First-principles data

1. RbGaGeBr2Cl4 (space group C2): r2SCAN (remark: doubtful: the cell and its end members may not have kept one structure) RbGaGeBr6–RbGaGeCl6 mixing energy (P312 endmembers as reference) -2.045 meV per atom